Nb(CH<sub>3</sub>)<sub>3</sub>Cl<sub>2</sub>/Si-terminated NbSi<sub>2</sub>(10-12) with an Nb precoverage of 16.9 nm⁻², surface cell area 1.53 nm²; rev-vdW-DF2 (remark: the surface itself rearranges; the layer rearranges into a lower form than its reference; an adsorbed state may be short-lived; it may split as it lands; the layer is metastable); total net Bader charge summed over the adsorbate atoms -1.48 e; adsorption-induced work function shift Δφ 0.25 eV; highest-frequency harmonic mode of the adsorbate 3060 cm^-1
atomic Cl adsorbed on Si-terminated tetragonal WSi2(112) precovered with 4.0 N(CH3)2 per nm², 1.24 nm² cell; rev-vdW-DF2; total net Bader charge summed over the adsorbate atoms -0.74 e; adsorption-induced work function shift Δφ 0.22 eV; highest-frequency harmonic mode of the adsorbate 273 cm^-1